We ran DFT (PBEsol) on ordered Ga$_{0.5}$Al$_{0.5}$As$_{0.5}$Sb$_{0.5}$ [P3m1, No. 156] and found that its lowest zone-center optical phonon frequency (negative if imaginary) is 37.61 cm^-1, its lattice thermal conductivity (κ$_{xx}$ + κ$_{yy}$ + κ$_{zz}$)/3 at room temperature is 15.74 W/mK, its basal-plane (⊥ c) lattice thermal conductivity at room temperature is 18.29 W/mK, its κ$_{ph}$ ∥ c at room temperature is 10.63 W/mK and its average lattice thermal conductivity of the isotopically pure crystal at room temperature is 15.97 W/mK.
When K$_2$Tl$_3$InBr$_6$ [C2, No. 5] is calculated with DFT (PBEsol), the orientationally averaged electronic relative permittivity ε$_r$,∞ is 4.434 and the static refractive index n(0) averaged over directions is 2.106.
When CrReNi8 [P4/m] is calculated with DFT (LDA), the E$_{form}$ is -0.06 eV atom⁻¹.
We ran PET-OMat-S (machine-learned potential) on FeNbF6 [Fm-3m] (+1% biaxial strain in the (001) plane, other dimensions held) and found that its strain energy E$_s$ is 1.855 meV/atom and its avg. in-plane stress (+ = tension) is 1.673 GPa.
We ran r2SCAN+D3(BJ) on FeS [P4/nmm, No. 129] (-1% [100] uniaxial strain) (remark: without LO-TO splitting) and found that its highest phonon wavenumber at q = 0 (without LO–TO splitting) is 429 cm^-1.
We ran WC on FeCo$_2$PdN [P4/mmm, No. 123] and found that its average DOS within approximately ±0.2 eV of the Fermi level is 0.946 states/eV per atom, its spin polarization P close to the Fermi level is -63.56 % and its largest on-site spin moment is 2.646 μB.
When Hf$_2$Zn [I4/mmm, No. 139] is calculated with DFT (r2SCAN), the room-temperature resistivity is 32.0 μΩ·cm.
We ran DFT (LDA) on ScAs3Te6 [R3m] and found that its directionally averaged hole effective mass (harmonic mean) is 0.184 m_e, its modulus of rigidity (Hill average) is 27.13 GPa, its Young's modulus (Voigt–Reuss–Hill average) is 67.32 GPa, its single-crystal elastic constant C11 is 96.35 GPa and its single-crystal elastic constant C12 is 24.95 GPa.
We ran DFT (r2SCAN) on LiMg3La2Pd4 [C222] and found that its average DOS within approximately ±0.4 eV of the Fermi level is 0.469 states/eV per atom, its largest normal-mode wavenumber at the simulation cell's Brillouin-zone center is 362.9 cm^-1 and its ΔH$_{mix}$ relative to Mg$_2$LaPd$_2$ (I4/mmm) and Li$_2$LaPd$_2$ (I4/mmm) is -3.767 meV/atom.
When YMnIr$_2$Al [I-4m2, No. 119] is calculated with BEEF-vdW (remark: not the ground state), the E$_{form}$ is -0.63 eV atom⁻¹.
We ran PET-MAD-S 1.6 (machine-learned potential) on Cd2AsP3 [C2] and found that its modulus of rigidity (Hill average) is 23.86 GPa, its Young's modulus (Voigt–Reuss–Hill average) is 60.61 GPa, its largest normal-mode wavenumber at the simulation cell's Brillouin-zone center is 423.1 cm^-1, its ΔH$_{mix}$ relative to CdAs$_2$ (I4122) and CdP$_2$ (I4122) is 9.786 meV/atom, its ν$_{VRH}$ is 0.270 and its polycrystalline longitudinal sound velocity is 4.028 km s⁻¹.
We ran DFT (LDA) on AlInSbBi [Pmm2] and found that its average volume per atom is 32.6 Å³/atom.